Computed values

HSE06 gives interstitial As in beta-MoSi2 [P6222] (remark: a further charge may be stable; a lower state may be missing; this method missed its lab check) a q_max (stable charge states) of 0.00 e and a lowest thermodynamically stable charge state of -1 e.
HSE06 gives the point defect Br_O in inverse spinel Zn2SnO4 [P4122] (occupying Wyckoff position 8d, a site with 3 Zn and 1 Sn contacts averaging 2.04 Å) (remark: a further charge may be stable; this method missed its lab check) a q_max (stable charge states) of 1 e and a lowest thermodynamically stable charge state of 0.00 e.
HSE06 gives Bi_Mo point defect in suspended monolayer 2H-MoS2 an upper end of the range of stable charges of 1 e and a minimum stable charge state of -1 e.
r2SCAN with HSE06 band edges predicts that Pd on C's site in 4H-SiC [P63mc] (on the 2b site with 4 Si neighbours at a mean 1.88 Å) has a q_max (stable charge states) of 2 e and a lowest thermodynamically stable charge state of 0.00 e.